Computed values

Cs2KAu3Sb2 (R-3m, No. 166) by r2SCAN+rVV10 -> magnetic moment 0.00 μB per atom
Ca3Rh(CN)3 (P63/m) by r2SCAN meta-GGA -> magnetic moment 0.00 μB per atom